Computed values

crystal	space group	system	theory	remark	result	experiment
HgZn3S4	P-43m	-	DFT-r2SCAN	-	density 5.181 g/cm³; mean distance to the nearest neighbour 2.370 Å; lattice constant a 5.521 Å; mean distance from the Hg site to its 4 nearest neighbours 2.530 Å	-
ordered K0.5Na1.5S	P-4m2	-	r2SCAN+D4	-	mean electron mass 0.33 electron masses	-
ordered In0.25Al0.75P	P3m1	-	B1WC	-	computed band gap 2.24 eV	-
paramontroseite VO2	Pnma	+1% biaxial strain in the (001) plane	MACE-MPA-0 (machine-learned potential)	doubtful: it relaxed to a cell whose proportions differ from the given one's by over 8%; without LO-TO splitting	top optical phonon 690 cm⁻¹	unstrained VO2 (low-temperature phase, P21/c): highest zone-centre phonon = 710 cm⁻¹ (infrared-active, E perpendicular to a_m, infrared spectroscopy)